[DD-PBE0 on HSE06 geometries] rutile SnO2, Sb-vacancy pair (Sb_Sn–V_Sn), charge -2, spin 1/2, about C1 symmetry, nucleus: Sn with 6 O at 2.06 to 2.07 Å, 3.56 Å from the atom with the most spin (remark: not fully relaxed; the isotropic part lacks core polarization): isotropic ¹¹⁹Sn hyperfine coupling a = 23.4 MHz, axial ¹¹⁹Sn hyperfine coupling b (A∥ = a + 2b) = -0.86 MHz